Calculated properties

LAK on r2SCAN geometries run on InGaZnO₄ (amorphous), In atom (neighbours O at 2.04, 2.04, 2.14, 2.15 and 2.31 Å; nearest metal Ga at 2.84 Å; 2.7 Å from the defect) at interstitial H (charge +1; as a hydroxyl; nearest metals Ga at 2.4 Å, Ga at 2.6 Å, In at 2.7 Å, In at 2.8 Å and In at 2.8 Å) (remark: such values missed their lab check, which had only other elements; a learned potential made the glass) finished: ¹¹⁵In nuclear quadrupole coupling constant (C_Q) = 226 MHz, quadrupolar asymmetry = 0.65